Calculated properties

According to HSE06, a Rh-for-Hf substitution in monoclinic hafnium oxide (spin state with total moment 0 μB for defect charge -3 and 1 μB for defect charge -4, metastable form of the defect at charge -3) (remark: a lower electronic state was found; one charge is never the lowest (negative U); the host also self-traps holes; such barriers missed their lab check, and real ones can be far lower) has a Marcus activation energy for hole capture by the defect in charge state -4 of 1.92 eV.

According to r²SCAN, a substitutional Y atom in c-silicon (total spin moment of 1 μB in the 0 charge state and 0 μB in the -1 charge state) (remark: such barriers missed their lab check, and real ones can be far lower) has a non-radiative electron-capture barrier by Marcus theory, starting from charge state 0 of 0.12 eV and a Marcus activation energy for hole capture by the defect in charge state -1 of 0.06 eV.